DFT results

When TiNb$_2$Mo$_5$ [I4/mmm, #139] is calculated with PBEsol (remark: doubtful), the energy of mixing from Ti3Mo5 and Nb3Mo5 in the Im-3m structure is -5.656 meV/atom.